DFT results

At the LDA level, CdZn3Se3Te (Cm) (+3% uniaxial strain along [001]) shows an energy relative to the unstrained cell of 4.325 meV/atom and a uniaxial stress, positive in tension of 1.907 GPa.
At the HISS+SOC level, Pb3S2Se3Sn2 (R3m) (-1.5% biaxial strain in the (11-20) plane) shows an energy relative to the unstrained cell of 6.376 meV/atom and a mean in-plane stress, positive in tension of -0.533 GPa.
According to HSE06, Ba6Ca2SrZn3 (Cmm2) (+1.5% biaxial strain in the (001) plane) (remark: doubtful) has an energy relative to the unstrained cell of 1.793 meV/atom.
According to r2SCAN-L, delafossite AgInO2 (R-3m) (+1.6% biaxial strain in the (11-20) plane, other dimensions held) has an energy relative to the unstrained cell of 6.891 meV/atom and a mean in-plane stress, positive in tension of 4.645 GPa.
At the MACE-MPA-0 (machine-learned potential) level, hcp Ru (P63/mmc) (+3% uniaxial strain along [0001], other dimensions held) shows an energy relative to the unstrained cell of 23.32 meV/atom and a uniaxial stress, positive in tension of 17.28 GPa.
According to HSE06, AlGaGe2Ta8 (P422) (+1.2% biaxial strain in the (001) plane) (remark: doubtful) has an energy relative to the unstrained cell of 6.174 meV/atom.
At the MACE-MPA-0 (machine-learned potential) level, LiCdInSe3 (Cm) (+2.4% biaxial strain in the (001) plane, other dimensions held) shows an energy relative to the unstrained cell of 7.007 meV/atom and a mean in-plane stress, positive in tension of 1.575 GPa.
At the r2SCAN level, AlAs2In2N (I-4m2) (+1% biaxial strain in the (001) plane, other dimensions held) shows an energy relative to the unstrained cell of 2.339 meV/atom and a mean in-plane stress, positive in tension of 1.787 GPa.
At the PET-MAD-S 1.6+D3(BJ) (machine-learned potential) level, OPYZn (R-3m) (+2.25% shear strain between [1-100] and [11-20]) shows an energy relative to the unstrained cell of 1.450 meV/atom and a shear stress of 1.299 GPa.
According to GFN1-xTB (tight binding), 2H-WSe2 (P63/mmc) (+1% uniaxial strain along [11-20]) has an energy relative to the unstrained cell of 1.021 meV/atom and a uniaxial stress, positive in tension of 1.708 GPa.
At the r2SCAN level, KRbS4Sb2 (C2) (-0.8% biaxial strain in the (001) plane) shows an energy relative to the unstrained cell of 0.427 meV/atom and a mean in-plane stress, positive in tension of -0.279 GPa.
According to PET-OMat-S (machine-learned potential), AlB2GaN4 (Amm2) (-2.25% biaxial strain in the (001) plane, other dimensions held) has an energy relative to the unstrained cell of 15.40 meV/atom and a mean in-plane stress, positive in tension of -13.68 GPa.
At the r2SCAN+SOC level, AgLaLi2P2 (P-3m1) (+1.5% uniaxial strain along [0001]) shows an energy relative to the unstrained cell of 1.483 meV/atom and a uniaxial stress, positive in tension of 1.728 GPa.
According to rev-vdW-DF2, CuIn3Sb2Te2 (P-4m2) (-3% uniaxial strain along [100], other dimensions held) has an energy relative to the unstrained cell of 5.994 meV/atom and a uniaxial stress, positive in tension of -2.029 GPa.
According to PBEsol, Br4HgPbTl2 (C2/m) (-2.25% biaxial strain in the (010) plane, other dimensions held) has an energy relative to the unstrained cell of 4.831 meV/atom and a mean in-plane stress, positive in tension of -1.130 GPa.
At the HSE12s level, AgAu2In2Sn (P-4m2) (-2.25% biaxial strain in the (001) plane, other dimensions held) (remark: doubtful) shows an energy relative to the unstrained cell of 13.33 meV/atom.